(100) Cs2OsCl5Br surface [I4mm, tetragonal], 10.9 Å thick layer / HSE12s / net magnetic moment μ: 0.22 Bohr magnetons per atom
Fe2Co [I4/mmm] / LDA+SOC / net magnetic moment μ: 2.29 Bohr magnetons per atom
lithium niobium vanadium selenide Li2NbVSe4 [P-6m2, hexagonal], (11-20) facet, 8.6 Å thick layer / GGA-PBEsol (remark: doubtful) / net magnetic moment μ: 0.00 Bohr magnetons per atom
Co2ZnAl3 [P4/mmm] / HSE / net magnetic moment μ: 0.22 Bohr magnetons per atom
(110) intermetallic Mn2CoAl surface [P4mm, tetragonal], 4.0 Å thick layer / GGA-PBEsol (remark: doubtful: a reported test of magnetic order or of stability may not show what is said of it) / net magnetic moment μ: 0.10 Bohr magnetons per atom
intermetallic DyCuSn [P6_3mc, hexagonal] / TASK / net magnetic moment μ: 1.65 Bohr magnetons per atom
nickel vanadium oxide NiV2O6 [Amm2, orthorhombic], (010) facet, 10.7 Å thick layer / HSEsol / net magnetic moment μ: 0.22 Bohr magnetons per atom
V3Se2S2 [Cm] / r²SCAN / net magnetic moment μ: 0.29 Bohr magnetons per atom
Ti2CO, (110)-oriented slab, ca. 8 Å thick, outermost titanium exchanged for manganese / HSE (remark: doubtful: the result may owe much to the strain of another method's geometry) / net magnetic moment μ: 0.69 Bohr magnetons per atom
CsRbPuO2Br4 [Cm, monoclinic] / r²SCAN / net magnetic moment μ: 0.22 Bohr magnetons per atom
(110) intermetallic Fe4NiAl5 surface [P4/mmm, tetragonal], 4.0 Å thick layer / BEEF-vdW / net magnetic moment μ: 0.83 Bohr magnetons per atom
CuPtF6 [R-3], (10-10) surface, 7.2 Å film / r2SCAN+rVV10 / net magnetic moment μ: 0.23 Bohr magnetons per atom
(001) inverse trirutile WV2O6 surface, 17.2 Å thick layer / r²SCAN (remark: doubtful: the cells may differ in a second way, such as a distortion that only some of them made, so their differences needn't come from the stated change) / net magnetic moment μ: 0.33 Bohr magnetons per atom
V3CrSe8 [R-3m], sheet, 2 layers / HSE03 (remark: doubtful: the cells may be in different spin or electronic states, so their differences needn't come from the stated change) / net magnetic moment μ: 0.46 Bohr magnetons per atom
(101) intermetallic Ti4CoAg surface [P4/mmm, tetragonal], 11.3 Å thick layer / r²SCAN / net magnetic moment μ: 0.28 Bohr magnetons per atom
Cs2LiFeCl6 [Fm-3m] / r²SCAN (remark: not the ground state) / net magnetic moment μ: 0.50 Bohr magnetons per atom
NaTmS2O8 [P2_1/m, monoclinic] / HSE / net magnetic moment μ: 0.17 Bohr magnetons per atom
intermetallic TaFe4Cd [F-43m, cubic] / vdW-DF-cx / net magnetic moment μ: 0.97 Bohr magnetons per atom
Sc3Ga, (10-10) film, about 11 Å thick, with Ti for the outermost Sc / r²SCAN / net magnetic moment μ: 0.92 Bohr magnetons per atom
hafnium zirconium tantalum silicide HfZrTa2Si2, (100)-oriented slab, ca. 8 Å thick, outermost tantalum exchanged for molybdenum / GGA-PBEsol / net magnetic moment μ: 0.12 Bohr magnetons per atom
Fe2Co3, (0001) film, about 8 Å thick ({111} on the underlying cubic axes), with Ni for the outermost Co / optB88-vdW / net magnetic moment μ: 1.90 Bohr magnetons per atom
lithium thallium titanium chloride LiTl2TiCl6, (10-10)-oriented slab, thickness: approx. 12 Å, indexing: ordered cell / HSE / net magnetic moment μ: 0.10 Bohr magnetons per atom
Co11Pb5 [Pm-3m] / r²SCAN / net magnetic moment μ: 1.06 Bohr magnetons per atom
(001) intermetallic Co6Cu surface [C2/m, monoclinic], 22.0 Å thick layer / GGA-PBEsol / net magnetic moment μ: 1.42 Bohr magnetons per atom